Simulation summary

K2Sc2NpS6 (space group C2/m) by r2SCAN+rVV10 shifted to the HSE06 gap => direct absorption edge (α = 1 μm⁻¹) 3.16 eV, calculated onset–gap separation (E_onset − E_gap) 0.25 eV, direct absorption edge (α = 10 μm⁻¹) 3.77 eV, direct absorption coefficient at 589 nm 0.00 per μm, ideal solar cell efficiency for a 0.5 μm thick absorber with direct absorption only 2.6 %
NbPd2 (space group Immm) by r2SCAN meta-GGA => ⟨q_Bader⟩(Nb) 1.23 e, ⟨q_Bader⟩(Pd) -0.62 e
TaWCr2 (space group Fm-3m) by r2SCAN meta-GGA => wavelength of the reflectance dip 740 nm, dip reflectivity R_dip 53 %
(C2H5N4)(NO3) (space group Cc, #9) by r2SCAN+rVV10 => n(C 2p) per atom summed over filled states 2.5, normalized first moment of the occupied C 2p projected density of states about the VBM -5.77 eV, n(H 1s) per atom summed over filled states 0.6, normalized first moment of the occupied H 1s projected density of states about the VBM -7.42 eV, n(O 2p) per atom summed over filled states 4.5, normalized first moment of the occupied O 2p projected density of states about the VBM -2.92 eV
KHgI3·H2O (space group Pna21) by r2SCAN+rVV10 => electron density-of-states effective mass 0.33 m_0, CB effective density of states at room temperature 4.7e+18 cm^-3, ΔE to next CB 0.13 eV, hole eff. mass 1.1 m_0, hole DOS effective mass 1.2 m_0, Nv at room temperature 3.2e+19 cm^-3
Y8Ge5Te (space group I-4) by r2SCAN meta-GGA => density of states at the Fermi energy 0.55 per eV per atom
TcH3C2O2Cl2 (space group P-1, #2) by HSE06 hybrid DFT => calculated band gap 2.95 eV
RaMnO3 (space group P63/mmc) by HSE06 hybrid DFT => calculated band gap 3.95 eV
KMgInCl6 (space group P-31c) by r2SCAN+rVV10 => me* 1.00 m_0
C36H26Cl2N2O8 (space group P-1, #2) by r2SCAN+rVV10 => n(N 2p) per atom summed over filled states 3.5, normalized first moment of the occupied N 2p projected density of states about the VBM -6.74 eV, n(Cl 3p) per atom summed over filled states 5.1, normalized first moment of the occupied Cl 3p projected density of states about the VBM -3.42 eV
GaPtYLa (space group Amm2, #38) by r2SCAN meta-GGA => width of the photon-energy range with hyperbolic dispersion 0.00 eV, absorptive part ε2 of the interband dielectric function averaged from 800 to 2500 nm 38
C18H14Cl4CuN4O10 (space group P-1) by r2SCAN+rVV10 => m(Cu) 0.72 Bohr magnetons
CaNi3Al2 (space group P6/mmm) by r2SCAN meta-GGA => optical reflectivity R at 450 nm 40 %, optical reflectivity R at 550 nm 58 %, optical reflectivity R at 633 nm 69 %, optical reflectivity R at 650 nm 70 %
NiY2Te (space group Cmcm, #63) by r2SCAN meta-GGA => ⟨q_Bader⟩(Y) 1.56 e, ⟨q_Bader⟩(Ni) -1.70 e, ⟨q_Bader⟩(Te) -1.43 e
Ba8SbP3Br4 (space group R-3m, #166) by r2SCAN+rVV10 => energy above the convex hull 20 meV/atom, cohesive energy of the solid 4.15 eV/atom, mass density 4.45 g/cm^3, SOC-corrected formation energy -1.824 eV/atom
GaTlI4 (space group P2_1/c, #14) by r2SCAN with spin–orbit coupling => spin-splitting energy ΔE (VB) 0.00 meV, valence-band spin-splitting strength αv 0.00 eV Å, magnitude of the conduction-band spin splitting 0.00 meV, spin-splitting strength α in the conduction band 0.00 eV Å
DyNa3Cl6 (space group P2_1/c, #14) by r2SCAN+rVV10 => mean Bader atomic volume of sodium 9.5 Å³, mean Bader atomic volume of dysprosium 14.9 Å³, mean Bader atomic volume of chlorine 33.2 Å³
Rh4Ni5Fe (space group C2/m, #12) by r2SCAN with spin–orbit coupling => magnetocrystalline anisotropy constant 1.00 MJ/m³, MAE 0.13 meV per magnetic atom, magnetocrystalline anisotropy field μ₀H_A 2.5 T, magnetic hardness parameter κ 1.11, theoretical maximum energy product 204 kJ/m³, spin magnetization μ₀M 1.01 T
GaRh4La2P3 (space group P-4m2, #115) by r2SCAN meta-GGA => CIE L* 72, a* value 8, b* value 0.00, CIELAB chroma 8
Tl2UBr2Cl4 (space group C2/m) by r2SCAN+U => Nv at room temperature 3.4e+20 cm^-3, splitting between the top valence band and the next same-spin band 0.01 eV, E_VBM − E_VBM(opposite spin) 0.96 eV
Sr2MnRhO6 (space group I4/m) by r2SCAN+U => 400–700 nm absorption cross section per volume of a sphere in water in the small-particle limit 19 μm²/μm³, 700–1350 nm absorption cross section per volume of a sphere in water in the small-particle limit 11 μm²/μm³
TaCuCa2O6 (space group P2_1/m, #11) by r2SCAN meta-GGA => n(Cu 3d) per atom summed over filled states 9.1, EF-referenced center of mass of the occupied Cu 3d partial DOS -2.79 eV, n(Ta 5d) per atom summed over filled states 2.4, EF-referenced center of mass of the occupied Ta 5d partial DOS -4.13 eV, n(O 2p) per atom summed over filled states 5.1, EF-referenced center of mass of the occupied O 2p partial DOS -2.54 eV
Hg2SnBr2 (space group R-3m) by r2SCAN+rVV10 shifted to the HSE06 gap => long-wavelength index of refraction 2.70, clamped-ion dielectric permittivity ε(∞) 7.29, refractive index n (λ = 589 nm) 3.28, birefringence in the long-wavelength limit 0.139, birefringence at a wavelength of 589 nm 0.194, direct absorption edge (α = 1 μm⁻¹) 1.50 eV
Sr2P (space group Cmce, #64) by r2SCAN+rVV10 => ⟨q_Bader⟩(Sr) 1.07 e, ⟨q_Bader⟩(P) -2.15 e
Pt2HfMg (space group Fm-3m, #225) by r2SCAN meta-GGA => absorptive part of the interband relative permittivity at 0.5 eV 75, absorptive part of the interband relative permittivity at 0.75 eV 51, absorptive part of the interband relative permittivity at 1 eV 14, absorptive part of the interband relative permittivity at 1.25 eV 5.9, absorptive part of the interband relative permittivity at 1.5 eV 3.6, absorptive part of the interband relative permittivity at 2 eV 3.6
Ga6InCa2 (space group P-3m1, #164) by r2SCAN meta-GGA => absorptive part of the interband relative permittivity at 0.5 eV 132, absorptive part of the interband relative permittivity at 0.75 eV 86, absorptive part of the interband relative permittivity at 1 eV 53, absorptive part of the interband relative permittivity at 1.25 eV 34, absorptive part of the interband relative permittivity at 1.5 eV 33, absorptive part of the interband relative permittivity at 2 eV 26
ScCo2Sn2 (space group Pmmn) by r2SCAN meta-GGA => n(Sc 3d) per atom summed over filled states 2.0, EF-referenced center of mass of the occupied Sc 3d partial DOS -1.99 eV, n(Co 3d) per atom summed over filled states 8.0, EF-referenced center of mass of the occupied Co 3d partial DOS -1.71 eV, n(Sn 5s) per atom summed over filled states 1.4, EF-referenced center of mass of the occupied Sn 5s partial DOS -7.86 eV
CaFe5O7 (space group P21/m) by HSE06 hybrid DFT => calculated Eg^dir 1.05 eV
GaAu2Ba (space group Pmmn, #59) by r2SCAN meta-GGA => partial DOS of Ba 5d states at EF per eV and Ba atom 0.43, partial DOS of Au 5d states at EF per eV and Au atom 0.088, partial DOS of Ga 4s states at EF per eV and Ga atom 0.076, partial DOS of Ga 4p states at EF per eV and Ga atom 0.73
In5Sr6 (space group Immm, #71) by r2SCAN meta-GGA => density of states at the Fermi energy 0.47 per eV per atom
GaNi16Sr2 (space group R3m, #160) by r2SCAN meta-GGA => magnetic polarization J 0.39 T, spin polarization at the Fermi level -67 %
Li2N2H12B2 (space group P2_12_12_1, #19) by r2SCAN+rVV10 => hole mass along the a-axis 10 m_0, c-axis hole mass mh,c 16 m_0, b-axis hole effective mass 31 m_0